Q: What does r2SCAN give for tetragonal Sc4CoNi2 (I4/mmm, #139)?
A: The formation energy per atom is -0.35 eV per atom.

Q: What does r2SCAN give for orthorhombic Mg2CoGa3 (Cmcm, #63)?
A: The formation energy per atom is -0.18 eV per atom.

Task: estimate the r²SCAN+U result for cubic Ba2NiUO6 (Fm-3m, #225).
Answer: formation energy per atom -3.03 eV per atom

Task: estimate the r2SCAN result for monoclinic Fe8Al2Si (C2/m, #12).
Answer: formation energy per atom -0.17 eV per atom

Q: What does r2SCAN give for monoclinic La2Al2Sn3 (C2/m, #12)?
A: The formation energy per atom is -0.56 eV per atom.

Task: estimate the HSEsol result for orthorhombic CsErZnTe3 (Cmcm, #63).
Answer: formation energy per atom -1.28 eV per atom

Experimentally, SbSI (phase not stated) has a formation enthalpy of -25.4 kcal/mol (vapour pressure measurement).
Q: What does r²SCAN+D4 give for paraelectric SbSI (Pnma)?
A: The formation energy per atom is -0.37 eV per atom.

Q: What does r2SCAN give for tetragonal TaMn2Pt9 (P4/mmm, #123)?
A: The formation energy per atom is -0.62 eV per atom.

Task: estimate the r²SCAN+rVV10 result for AgMg2AlSe4 (I-42m).
Answer: formation energy per atom -1.08 eV per atom

Q: What does r2SCAN give for hexagonal SrGa12O19 (P63mc, #186)?
A: The formation energy per atom is -2.17 eV per atom.

Task: estimate the r2SCAN result for orthorhombic Ca2Al4Si5O18 (Cccm, #66).
Answer: formation energy per atom -3.20 eV per atom

In the lab, MgS (Fm-3m) shows a formation enthalpy of -346 kJ/mol (298.15 K).
Task: estimate the r2SCAN result for cubic MgS (F-43m, #216).
Answer: formation energy per atom -1.65 eV per atom

Q: What does r2SCAN give for tetragonal TiAuGa2 (P4/mmm, #123)?
A: The formation energy per atom is -0.42 eV per atom.

Task: estimate the r²SCAN+rVV10 result for tetragonal CuBCl4 (P-42c, #112).
Answer: formation energy per atom -0.96 eV per atom

Q: What does r2SCAN give for tetragonal Zr3Ag4Zn2 (I4/mmm, #139)?
A: The formation energy per atom is -0.07 eV per atom.

Q: What does r2SCAN give for trigonal Hf3TiIn2C2 (P3m1, #156)?
A: The formation energy per atom is -0.80 eV per atom.

Task: estimate the r2SCAN result for monoclinic Y6CN2 (C2/m, #12).
Answer: formation energy per atom -0.97 eV per atom

Q: What does optB86b-vdW give for rhombohedral ZrB (R-3m, #166)?
A: The formation energy per atom is -0.75 eV per atom.

Task: estimate the PBEsol result for tetragonal NdCo2Ge2 (I4/mmm, #139).
Answer: formation energy per atom -0.65 eV per atom

Q: What does r2SCAN give for tetragonal BeAs2 (I4122, #98)?
A: The formation energy per atom is 0.02 eV per atom.

Q: What does r2SCAN give for rhombohedral Sr2Pd2Zn15 (R-3m, #166)?
A: The formation energy per atom is -0.29 eV per atom.

Q: What does r²SCAN+rVV10 give for orthorhombic Ba3CeTe7 (Imm2, #44)?
A: The formation energy per atom is -1.53 eV per atom.

Q: What does HSE06 give for hexagonal LaTa7O19 (P-6c2, #188)?
A: The formation energy per atom is -3.06 eV per atom.

Q: What does HSE06 give for tetragonal YZnAsO (P4/nmm, #129)?
A: The formation energy per atom is -1.96 eV per atom.

Q: What does r2SCAN give for tetragonal Sc4HfN4 (I4/m, #87)?
A: The formation energy per atom is -1.90 eV per atom.

Q: What does r²SCAN+rVV10 give for tetragonal Nb3Te2 (I4/mmm, #139)?
A: The formation energy per atom is -0.42 eV per atom.

In experiments on Ag2ZnGeS4 (phase not stated), the formation enthalpy is -448.9 kJ/mol, or -0.5816 eV/atom (298.15 K, from equilibrium with GeS, Ge and ZnS, extrapolated from about 500 K, EMF of galvanic cells).
Task: estimate the r2SCAN result for kesterite Ag2ZnGeS4.
Answer: formation energy per atom -0.48 eV per atom

Q: What does r2SCAN give for tetragonal BaAu10Pb (I41/amd, #141)?
A: The formation energy per atom is -0.23 eV per atom.

Q: What does r2SCAN give for Ga3SiCN3 (Pm)?
A: The formation energy per atom is -0.58 eV per atom.

Q: What does HSEsol give for chalcopyrite BeSiSb2 (I-42d)?
A: The formation energy per atom is 0.02 eV per atom.

Task: estimate the r2SCAN result for MgZn2Se3 (Cmc21).
Answer: formation energy per atom -1.05 eV per atom

Q: What does r²SCAN+rVV10 give for rhombohedral La5Te4Br (R-3m, #166)?
A: The formation energy per atom is -1.77 eV per atom.